When Mo(acac)3-based thermal ALD of molybdenum on molybdenum (110) with N₂H₄ as the reactant gas (doses: 10 Pa for 2 s then 100 Pa for 10 s, with 5 s purges, acac: acetylacetonate) is calculated with a mean-field microkinetic model on rev-vdW-DF2 (worse than guessing on published processes) (remark: this model missed its lab check; the precursor already loosens a ligand as it lands; the model has no sink for the precursor's carbon, so any that stays limits growth; saturation is unsure, as dense layers rebuild the surface; no growth of Mo, with solid C favoured; that may be false, as this functional puts deposition too far uphill), the net Mo growth per cycle at 200 °C is 0.00 atoms/nm².